With HSE06, we obtain for NbV8Mo [C2/m] (remark: doubtful: it includes the strain energy of another functional's geometry) an enthalpy of formation of -0.01 eV atom⁻¹.

Calculations on Ti8Fe3Ag [P4/mmm] with LDA yield a mean density of states in a window of roughly ±0.4 eV centred on EF of 0.942 states/eV per atom.